Task: estimate the SevenNet-l3i5 (machine-learned potential) result for Ag2InSn (#38).
Answer: shear modulus (Hill average) 8.15 GPa, Young's modulus (Hill average) 23.36 GPa, Poisson's ratio (Hill average) 0.433, longitudinal speed of sound in a polycrystal 2.871 km/s, transverse speed of sound in a polycrystal 0.989 km/s and elastic Debye temperature 118.8 K

Q: What does PET-OMat-S (machine-learned potential) give for Sr3Mg2As4 (#12)?
A: The shear modulus (Hill average) is 26.24 GPa, the Young's modulus (Hill average) is 64.89 GPa, the highest zone-centre vibration of the computed cell is 272.2 cm⁻¹, the Poisson's ratio (Hill average) is 0.236, the longitudinal speed of sound in a polycrystal is 4.265 km/s and the transverse speed of sound in a polycrystal is 2.506 km/s.

Q: What does GFN1-xTB (tight binding) give for Al6P5As (#21)?
A: The shear modulus (Hill average) is 36.49 GPa, the Young's modulus (Hill average) is 93.20 GPa, the Poisson's ratio (Hill average) is 0.277, the Vickers hardness (empirical estimate) is 5.511 GPa, the longitudinal speed of sound in a polycrystal is 6.843 km/s and the transverse speed of sound in a polycrystal is 3.800 km/s.

Q: What does PET-MAD-S 1.6+D3(BJ) (machine-learned potential) give for Ca2HgZnS4 (#160)?
A: The shear modulus (Hill average) is 5.61 GPa, the Young's modulus (Hill average) is 16.22 GPa, the elastic constant C11 is 65.24 GPa, the elastic constant C12 is 39.03 GPa, the elastic constant C13 is 38.09 GPa and the elastic constant C33 is 94.40 GPa.

Task: estimate the DFT-PBEsol result for Cu2CdSiSeTe3 (Cm).
Answer: shear modulus (Hill average) 23.54 GPa, Young's modulus (Hill average) 62.34 GPa, Poisson's ratio (Hill average) 0.324, longitudinal speed of sound in a polycrystal 3.930 km/s and transverse speed of sound in a polycrystal 2.005 km/s

Task: estimate the MACE-MPA-0 (machine-learned potential) result for Sc3InO (#47).
Answer: shear modulus (Hill average) 50.46 GPa, Young's modulus (Hill average) 126.1 GPa, Poisson's ratio (Hill average) 0.250, longitudinal speed of sound in a polycrystal 5.595 km/s, transverse speed of sound in a polycrystal 3.232 km/s and elastic Debye temperature 405.6 K

Q: What does MACE-MPA-0 (machine-learned potential) give for GaAlInB2N5 (#8)?
A: The shear modulus (Hill average) is 101.9 GPa, the Young's modulus (Hill average) is 261.1 GPa, the highest zone-centre vibration of the computed cell is 893.9 cm⁻¹, the Poisson's ratio (Hill average) is 0.281, the longitudinal speed of sound in a polycrystal is 7.982 km/s and the transverse speed of sound in a polycrystal is 4.403 km/s.

Task: estimate the SevenNet-0+D3(BJ) (machine-learned potential) result for ScCuSnS3 (#36).
Answer: shear modulus (Hill average) 28.12 GPa, Young's modulus (Hill average) 71.83 GPa, Poisson's ratio (Hill average) 0.277, longitudinal speed of sound in a polycrystal 4.410 km/s, transverse speed of sound in a polycrystal 2.449 km/s and elastic Debye temperature 303.9 K

Q: What does PET-MAD-S 1.6+D3(BJ) (machine-learned potential) give for InGaSSe (Pm)?
A: The shear modulus (Hill average) is 18.13 GPa, the Young's modulus (Hill average) is 46.22 GPa and the Poisson's ratio (Hill average) is 0.275.

Q: What does PET-OMat-S (machine-learned potential) give for Na2ScInI6 (#146)?
A: The shear modulus (Hill average) is 5.01 GPa, the Young's modulus (Hill average) is 13.28 GPa, the elastic constant C11 is 18.99 GPa, the elastic constant C12 is 9.55 GPa, the elastic constant C13 is 9.69 GPa and the elastic constant C33 is 19.08 GPa.

Q: What does PET-MAD-S 1.6 (machine-learned potential) give for Li2ScBiTe4 (#10)?
A: The shear modulus (Hill average) is 18.98 GPa, the Young's modulus (Hill average) is 47.49 GPa, the Poisson's ratio (Hill average) is 0.251, the longitudinal speed of sound in a polycrystal is 3.149 km/s, the transverse speed of sound in a polycrystal is 1.816 km/s and the elastic Debye temperature is 197.6 K.

Q: What does GFN1-xTB (tight binding) give for Al4PAs3 (#115)?
A: The shear modulus (Hill average) is 30.09 GPa, the Young's modulus (Hill average) is 78.77 GPa, the elastic constant C11 is 116.7 GPa, the elastic constant C12 is 33.25 GPa, the elastic constant C13 is 55.86 GPa and the elastic constant C33 is 94.55 GPa.

Q: What does DFT-PBEsol give for LaGaF6 (R-3)?
A: The shear modulus (Hill average) is 13.48 GPa, the Young's modulus (Hill average) is 21.55 GPa, the elastic constant C11 is 23.45 GPa, the elastic constant C12 is -16.73 GPa and the elastic constant C13 is 3.34 GPa.

Task: estimate the SevenNet-l3i5+D3(BJ) (machine-learned potential) result for LiZrNO (#59) (remark: doubtful: the cell is unstable against strain in DFT).
Answer: shear modulus (Hill average) 43.54 GPa, Young's modulus (Hill average) 117.2 GPa, Poisson's ratio (Hill average) 0.346, longitudinal speed of sound in a polycrystal 6.128 km/s, transverse speed of sound in a polycrystal 2.972 km/s and elastic Debye temperature 449.9 K

Q: What does DFT-PBEsol give for calcium hafnate (#148)?
A: The shear modulus (Hill average) is 63.30 GPa, the Young's modulus (Hill average) is 165.2 GPa, the energy relative to the Imma structure is 8.17 meV/atom, the Poisson's ratio (Hill average) is 0.304 and the longitudinal speed of sound in a polycrystal is 5.813 km/s.

Q: What does DFT-PBEsol give for Ra2ZrTiO6 (Fm-3m)?
A: The shear modulus (Hill average) is 103.3 GPa, the Young's modulus (Hill average) is 257.2 GPa, the highest zone-centre vibration of the computed cell is 734.2 cm⁻¹, the Poisson's ratio (Hill average) is 0.245, the longitudinal speed of sound in a polycrystal is 6.112 km/s and the transverse speed of sound in a polycrystal is 3.554 km/s.